Sc2Pd3Al intermetallic in P-3m1, Al-site In, 1 out of 8
functional: HSE12s
electronic density of states near the Fermi level (within about 0.4 eV): 0.437 states/eV per atom